Calculated properties

According to ωB97X-D3(BJ), gaseous IrFCl3 (name: trichlorofluoroiridium) has a largest Cl-Ir-F angle of 179 degrees.